Crystal; Space group; Case; Method; Remark; Result; expt.
AgCu₂I₄; P-42m; -; LDA; doubtful: it includes the strain energy of another functional's geometry; formation energy per atom -0.42 eV atom⁻¹; -
Sc2Ag2Cu2InGa; P-4m2; 3 + 3 superlattice; PBEsol; -; calculated band gap 0.00 eV; -
Hf₂RuTa₂W; Pmm2; 2/2 SL; AM05; doubtful: it includes the strain energy of another functional's geometry; formation energy per atom -0.16 eV atom⁻¹; -
rock-salt MnO; Fm-3m; -; r2SCAN; not the ground state; "DOS within ~0.4 eV of E_F 0.146 states/eV per atom; spin polarization ratio near the Fermi energy 85.42 %; maximum local spin moment 4.545 μB"; ordered moment 4.58 μB (for Mn)
rocksalt indium(III) phosphide; Fm-3m; -; r2SCAN; -; compression modulus 85 GPa; bulk modulus 130 GPa (6-coordinate, high-pressure phase)
Cr₃Mo₃Si₂; R32; 1/1 SL; r2SCAN; -; "crystallographic density D_x 7.981 g/cm3; mean nearest-neighbor separation 2.408 Å; cell length a 6.653 Å; cell parameter along the c axis 8.143 Å; average bond length from Cr to its 14 closest atoms 2.729 Å; average bond length from Mo to its 14 closest atoms 2.738 Å"; -
AlCd₄GaMg₂; C2/m; 2/2 SL; r2SCAN; -; calculated band gap 0.00 eV; -
Ag₂AuPt; R-3m; 4/4 SL; r2SCAN; -; formation energy per atom -0.07 eV atom⁻¹; -
Al₂GaHfTiW; P2/m; 2/2 SL; HSE06; -; DOS within ~0.4 eV of E_F 0.446 states/eV per atom; -
GaGeSc₂Ti₂; P4mm; 1/1 SL; AM05; -; "reflectivity at 589 nm 52.42 %; refractive index at 589 nm 2.810; extinction coefficient at 589 nm 3.018; refractive index at 193 nm 1.595; extinction coefficient at 193 nm 2.671"; -
ZnCN₂ (zinc cyanamide); R-3m; -; HSE03; -; median photon energy of the optical transitions 8.236 eV; -
FeRhPt; I4mm; -; LDA; not the ground state; "DOS within ~0.4 eV of E_F 1.283 states/eV per atom; spin polarization ratio near the Fermi energy 17.50 %; maximum local spin moment 2.245 μB; magneto-crystalline anisotropy energy per atom (positive values indicate an easy axis) 0.268 meV/atom; uniaxial magnetocrystalline anisotropy constant K_u (positive for easy axis) 3.319 MJ/m³; μ_orb of the most magnetic element 0.073 μB"; -
CuLiO₂Sr; P-4m2; 2/2 SL; rSCAN; doubtful: it includes the strain energy of another functional's geometry; formation energy per atom -1.89 eV atom⁻¹; -
PdPtSi; P4/mmm; 2/2 SL; WC; -; DOS within ~0.4 eV of E_F 0.330 states/eV per atom; -
As₂CuLaNaNi; P-6m2; 2/2 SL; PBEsol; -; calculated band gap 0.00 eV; -
TaAs₂ (tantalum diarsenide); C2/m; -; MACE-MPA-0 (machine-learned potential); -; cell volume per atom 18.2 Å³/atom; -